| Crystal | System | Functional | Result |
|---|---|---|---|
| Ru(dmbd)(CO)3 adsorbed on Al-terminated RuAl(100) precovered with 6.2 CH3 per nm² | 1.61 nm² cell, dmbd: 2,3-dimethylbutadiene | rev-vdW-DF2 | nearest surface Al distance from adsorbate O 2.03 Å; max. Ru-C bond length (adsorbate) 2.24 Å; maximum C-C bond length within the adsorbate 1.50 Å; max. C-O bond length (adsorbate) 1.18 Å |
| adsorbed OH on CoAl(110) (mixed Al/Co termination, AlCl precoverage 6.6 nm⁻²) | periodic surface cell of 0.91 square nanometres | rev-vdW-DF2 | nearest surface Al distance from adsorbate O 1.99 Å; nearest surface Co distance from adsorbate O 2.02 Å; d(O–H) in the adsorbate 0.98 Å |